Simulation summary

| compound | symmetry | functional | energy of formation [eV per atom] |
|---|---|---|---|
| HgSb4Te7 | P-3m1, no. 164 | optB86b-vdW | -0.10 |